Computed values

N$_{2}$WY(01$\bar{1}$) surface (P$\bar{1}$); r2SCAN; surface energy 1.08 J/m²
Al$_{6}$Cl$_{24}$NaSb$_{7}$Te$_{8}$(1$\bar{1}$0) surface (P1); r2SCAN+rVV10 (remark: perhaps lowered by a distortion); surface energy 0.19 J/m²
Cu2ZnGeTeS3 (P1), (100) surface; r2SCAN+rVV10; surface energy 0.56 J/m²
NbI2Cl2 (Immm), (031) surface; r2SCAN+rVV10; surface energy 0.15 J/m²
Tb2PbN (P63/mmc), (10-12) surface; r2SCAN; surface energy 1.17 J/m²
AuSb3 (R-3m), (10-17) surface; r2SCAN+rVV10; surface energy 0.59 J/m²
Ba$_{3}$Sb$_{4}$Zn$_{2}$(11$\bar{2}$) surface (C2/m); r2SCAN+rVV10; surface energy 0.56 J/m²
Hg$_{2}$Se$_{3}$TeZn$_{2}$(100) surface (C2); r2SCAN+rVV10; surface energy 0.41 J/m²
CaCd$_{2}$P$_{2}$(10$\bar{1}$2) surface (P$\bar{3}$m1); r2SCAN; surface energy 0.72 J/m²
CHfInNb(10$\bar{1}$1) surface (P6$_{3}$mc); r2SCAN; surface energy 2.02 J/m²
TbMoO4Cl (C2/m), (31-1) surface; r2SCAN; surface energy 0.48 J/m²
BC$_{2}$Y$_{2}$(103) surface (I4/mmm); PBEsol; surface energy 1.83 J/m²
LaMnO$_{6}$SbSr(11$\bar{3}$) surface (Pc); r2SCAN+U; surface energy 1.25 J/m²
Ga$_{2}$Mg$_{3}$S$_{6}$(10$\bar{1}$0) surface (R3); r2SCAN; surface energy 0.56 J/m²
Bi3InO6 (Cmc21), (110) surface; r2SCAN; surface energy 0.34 J/m²
S$_{2}$Sc$_{2}$Te(01$\bar{1}$2) surface (P$\bar{3}$m1); r2SCAN+rVV10; surface energy 0.55 J/m²
GeRb$_{2}$S$_{3}$(001) surface (C2/m); r2SCAN; surface energy 0.21 J/m²
gamma-Ca2SiO4 (Pnma), (010) surface; r2SCAN; surface energy 1.20 J/m²
Fe$_{4}$MnSi$_{3}$(010) surface (Amm2); r2SCAN; surface energy 2.07 J/m²
AuPd$_{7}$(100) surface (Fm$\bar{3}$m); r2SCAN; surface energy 1.68 J/m²
spinel MgO$_{4}$Rh$_{2}$(100) surface (Fd$\bar{3}$m), another cut; r2SCAN (remark: may be polar); surface energy 1.92 J/m²
PSbSnZn(021) surface (Cc); r2SCAN; surface energy 0.56 J/m²
Hf3SnC (Cmcm), (021) surface; r2SCAN; surface energy 2.00 J/m²
Ca$_{2}$PdZn$_{2}$(011) surface (Immm); r2SCAN; surface energy 0.80 J/m²
In$_{2}$MgTe$_{4}$(102) surface (I$\bar{4}$); r2SCAN+rVV10; surface energy 0.51 J/m²
Heusler Co$_{2}$SnZr(110) surface (Fm$\bar{3}$m); r2SCAN; surface energy 1.95 J/m²
AlBiCl$_{4}$Te(100) surface (I$\bar{4}$); r2SCAN+rVV10; surface energy 0.23 J/m²
O$_{3}$SiSn(0001) surface (R$\bar{3}$); r2SCAN+rVV10; surface energy 0.14 J/m²
Fe$_{6}$RhSi(111) surface (P4/mmm); r2SCAN; surface energy 2.37 J/m²
BaCd(110) surface (Pm$\bar{3}$m); r2SCAN; surface energy 0.46 J/m²
Ba$_{2}$Bi$_{2}$Mn$_{2}$O(11$\bar{2}$0) surface (P6$_{3}$/mmc); r2SCAN+rVV10; surface energy 0.82 J/m²
Ga$_{2}$MnO$_{4}$(100) surface (Fd$\bar{3}$m); r2SCAN; surface energy 1.29 J/m²